## PtRuCuAl [P4₂/mmc]
HISS results
calculated bandgap: 0.00 eV

## Li₅PTe [P4/mmm]
DD-PBE0 results
calculated bandgap: 1.94 eV

## RbK₂InCl₄ [P2/m]
TASK results
calculated bandgap: 5.41 eV

## ordered BaZr₀.₅Ti₀.₅N₂ [P4mm], -1.2% biaxial strain in the (001) plane
HSE06 results
calculated bandgap: 1.96 eV

## rhombohedral Al4C3 [R-3m], -1.5% uniaxial strain along [1-100]
optB88-vdW results
calculated bandgap: 1.30 eV
measured: unstrained Al4C3 (R-3m): band gap = 2.0 eV (approximate value)

## Y3Zn2Al [P4/mmm]
HSE06 results
calculated bandgap: 0.00 eV

## Zr2Hf3Ir [R-3m]
r²SCAN+rVV10 results
calculated bandgap: 0.00 eV

## In₂GaN₃ [P3̄m1], -0.75% uniaxial strain along [0001]
GW (G0W0@HSE06) results
calculated bandgap: 1.56 eV